Calculated properties

## oxygen on a monolayer of Co on Cu on Ni(111) at -2% strain
HSE06 (our DFT code, free layers: 2, layers: 4) results
E_ads(O) at 1/4 ML: -2.46 eV
adsorbate-induced work function change at 1/4 ML: 0.46 eV

## O-covered Ir–Os–Ir(111) surface under a strain of +1%
the mean of r2SCAN and BEEF-vdW results
E_ads(O) at 1/4 ML: -1.46 eV
adsorbate-induced work function change at 1/4 ML: 0.45 eV
energy cost of switching the first and second atomic layers with O on the surface: -0.043 eV atom⁻¹

## chemisorbed oxygen on Tb(0001)
r2SCAN (VASP, four layers) results
remark: unreliable for Cr and the heavier lanthanides
E_ads(O) at 1/4 ML: -6.43 eV

## oxygen chemisorbed on a one-atom-thick tungsten overlayer on the (0001) face of osmium
the mean of r2SCAN and BEEF-vdW results
E_ads(O) at 1/4 ML: -4.19 eV
energy of adsorption of additional oxygen from 1/4 up to 1/2 monolayer coverage: -4.27 eV
differential Ead of O (θ from 1/2 to 1 ML): -3.83 eV
adsorbate-induced work function change at 1/4 ML: -0.24 eV
vertical vibrational frequency of oxygen at a coverage of 1/4 monolayer: 544 cm⁻¹
energy cost of switching the first and second atomic layers with O on the surface: 0.63 eV atom⁻¹

## chemisorbed oxygen on Co(0001) with +3% lattice strain
HSE06 (VASP, free layers: 2, layers: 4) results
E_ads(O) at 1/4 ML: -2.02 eV
adsorbate-induced work function change at 1/4 ML: 0.99 eV

## oxygen on a monolayer of Al on Mo on Al(111) at +2% strain
r2SCAN (VASP, four layers) results
E_ads(O) at 1/4 ML: -4.38 eV
adsorbate-induced work function change at 1/4 ML: -0.10 eV

## O_ads on Re(0001) covered with one monolayer of Ti (strain = +3%)
HSE06 (our DFT code, free layers: 2, k points: 12, layers: 4, spin orbit: False) results
E_ads(O) at 1/4 ML: -7.02 eV
adsorbate-induced work function change at 1/4 ML: 0.19 eV

## atomic oxygen on a Pt monolayer on Ir/Pt(111)
the mean of r2SCAN and BEEF-vdW results
E_ads(O) at 1/4 ML: -0.96 eV
energy of adsorption of additional oxygen from 1/4 up to 1/2 monolayer coverage: -0.54 eV
differential Ead of O (θ from 1/2 to 1 ML): 0.36 eV
adsorbate-induced work function change at 1/4 ML: 0.35 eV
vertical vibrational frequency of oxygen at a coverage of 1/4 monolayer: 428 cm⁻¹
energy cost of switching the first and second atomic layers with O on the surface: -0.19 eV atom⁻¹

## oxygen on Cu(111) at +7.5% strain
BEEF-vdW (VASP) results
E_ads(O) at 1/4 ML: -1.56 eV
energy of adsorption of additional oxygen from 1/4 up to 1/2 monolayer coverage: -0.64 eV

## O_ads on Os(0001) covered with one monolayer of Rh (strain = -1.3%)
PET-MAD (a learned potential) results
E_ads(O) at 1/4 ML: -2.70 eV
energy of adsorption of additional oxygen from 1/4 up to 1/2 monolayer coverage: -2.20 eV
differential Ead of O (θ from 1/2 to 1 ML): -1.09 eV
vertical vibrational frequency of oxygen at a coverage of 1/4 monolayer: 477 cm⁻¹

## oxygen on a monolayer of Cu on Rh(111)
the mean of r2SCAN and BEEF-vdW results
E_ads(O) at 1/4 ML: -1.95 eV
energy of adsorption of additional oxygen from 1/4 up to 1/2 monolayer coverage: -0.84 eV
differential Ead of O (θ from 1/2 to 1 ML): 0.6 eV
adsorbate-induced work function change at 1/4 ML: 0.89 eV
vertical vibrational frequency of oxygen at a coverage of 1/4 monolayer: 427 cm⁻¹
energy cost of switching the first and second atomic layers with O on the surface: 0.018 eV atom⁻¹

## O-covered Ru–Pd–Ru(0001) surface under a strain of -1%
the mean of r2SCAN and BEEF-vdW results
E_ads(O) at 1/4 ML: -3.01 eV
vertical vibrational frequency of oxygen at a coverage of 1/4 monolayer: 491 cm⁻¹
energy cost of switching the first and second atomic layers with O on the surface: 0.15 eV atom⁻¹

## chemisorbed oxygen on Ir(111) with -1.4% lattice strain
RPA (VASP, free layers: 3, k points: 12, layers: 6) results
E_ads(O) at 1/4 ML: -1.65 eV

## oxygen on a monolayer of Ta on Nb(110)
BEEF-vdW (VASP) results
E_ads(O) at 1/4 ML: -4.88 eV
energy of adsorption of additional oxygen from 1/4 up to 1/2 monolayer coverage: -4.68 eV
differential Ead of O (θ from 1/2 to 1 ML): -3.77 eV

## oxygen on a monolayer of Pt on Pt on Zn(0001) at +4% strain
HSE06 (our DFT code, free layers: 2, layers: 4) results
E_ads(O) at 1/4 ML: -0.57 eV
adsorbate-induced work function change at 1/4 ML: -0.01 eV

## chemisorbed oxygen on Nb(110) with +2% lattice strain
r2SCAN (VASP, four layers) results
E_ads(O) at 1/4 ML: -5.16 eV
adsorbate-induced work function change at 1/4 ML: -0.17 eV